HSE06-D3(BJ)//r²SCAN+rVV10 with a ωB97M-V cluster correction predicts that the reaction N-H* + MgCp2 → N-Mg(C5H5)* + CpH (first ligand exchange) on α-cristobalite SiO<sub>2</sub>(101) slab with 4.9 surface NH<sub>2</sub> sites per nm² (1.63 nm² cell) (remark: r2SCAN+rVV10 missed its lab check on barriers; the surface is metastable, as it has a lower form) has an activation energy E<sub>a</sub> measured from the adsorbed state of 1.01 eV, an energy of the activated complex with the isolated reactants taken as zero of -0.03 eV, a ΔE‡_rev, largest minimum-to-saddle increase of 0.56 eV and an overall activation energy (maximum energy increase from any state to any later state, including desorption) of 1.01 eV. rev-vdW-DF2//r²SCAN+rVV10 predicts that the reaction Ge-H* + Zr(NMe2)4 → Ge-Zr(NMe2)3* + HNMe2 (ligand exchange on a hydrogen-ended surface) on Ge(100)-2×1 with both atoms of every dimer capped by a single H (1.28 nm² cell) (remark: not checked against measurements) has an E<sub>a</sub> from the adsorbed state of 0.17 eV, a ΔE‡ measured from the infinitely separated reactants of -0.44 eV, a reverse barrier height with respect to the products in their adsorbed state of 0.53 eV and an overall activation energy, largest rise from any state to a later one, with desorption included of 0.44 eV.